DFT results

Crystal  Case  Functional  Remark  Result
hydroxylated α-cristobalite SiO2(101) with 4.9 single silanols per nm²  reaction O-Si(nPr)Cl2* + H2O → O-SiCl2(OH)* + C3H8 (co-reactant's ligand exchange; following O-H* + Si(nPr)Cl3 → O-Si(nPr)Cl2* + HCl; the grafted Si is bonded to one O of the surface), 1.63 nm² cell  rev-vdW-DF2//r2SCAN+rVV10  r2SCAN+rVV10 missed its lab check on barriers; a higher saddle may lie on the way  activation barrier (from the adsorbed state) 2.22 eV; transition-state energy (relative to the separated reactants) 1.52 eV; reverse barrier (from the adsorbed products) 2.62 eV
Si(001)-(2×1):H surface, apart from the reacting sites  reaction PH2* + H* → PH* + H2(g) (elimination from an adsorbed fragment; the group's H leaves with the other site's H, and its P atom bonds to that site) at neighbouring atoms of two dimers in one row (Si-PH2 and Si-H), 2.36 nm² cell  rev-vdW-DF2//r2SCAN+rVV10  not checked against measurements  activation barrier 2.30 eV; reverse barrier (from the adsorbed products) 0.94 eV
β-phase Si3N4(0001) with surface group densities of 6.0 nm⁻² (NH2) and 6.0 nm⁻² (NH)  reaction N-H* + SiH3(NSi2H6) → N-SiH3* + disilazane (first ligand exchange), 1.50 nm² cell  ωB97M-V//r2SCAN+rVV10  r2SCAN+rVV10 missed its lab check on barriers; a higher saddle may lie on the way; a lower path may exist  activation barrier (from the adsorbed state) 1.13 eV; transition-state energy (relative to the separated reactants) 0.57 eV; reverse barrier (from the adsorbed products) 1.21 eV; overall barrier (largest rise from any state to a later one, desorption included) 1.13 eV
adsorbate-free Ge-terminated Si(001) surface with 2×1 periodicity  reaction PH3(g) → PH2* + H* (dissociative adsorption) at the two atoms of one dimer (bare Ge and bare Ge), 2.36 nm² cell  r2SCAN+rVV10  this method missed its lab check on barriers  activation barrier (from the adsorbed state) 0.90 eV; transition-state energy (relative to the separated reactants) -0.19 eV; reverse barrier 1.42 eV